{"formula": "monoclinic HfO2(001) on amorphous SiO2", "case": "Hf atom (bonded to 6 O at 2.05 to 2.25 Å; 2.2 Å from the defect's centre; 4.1 Å into the monoclinic HfO2 from the interface) at an O vacancy (charge +1; spin moment 1 μB; 5.9 Å into the monoclinic HfO2 from the interface) in a stack", "xc": "HSE06 ΔSCF", "remark": "atoms' shifts narrowly missed their lab check; one small model of the interface; the mean of any spin-split line; includes a move of the unpaired electrons, which photoemission may not show; the frozen core made Hf's shifts 21% too large in test molecules", "Hf 4f core-level shift relative to the mean binding energy inside the defect-free monoclinic HfO2 [eV]": -0.19}
{"formula": "baddeleyite-type hafnia", "case": "S–S complex (S_O–S_O), charge +2, on the O site with 3 Hf at 2.04 to 2.14 Å, atom: Hf with 6 O at 2.01 to 2.86 Å and 2 S at 2.42 to 2.49 Å, 2.4 Å from the defect", "xc": "r²SCAN ΔSCF", "remark": "such values missed their lab check, which had only other elements; the frozen core may make Hf's shifts 10 to 20% too large", "ΔBE(Hf 4f) vs. defect-free bulk [eV]": 0.14, "Hf 4f BE shift due to initial-state effects, relative to the perfect lattice [eV]": 0.38, "final-state relaxation contribution to the Hf 4f BE shift from the perfect-lattice value [eV]": -0.24}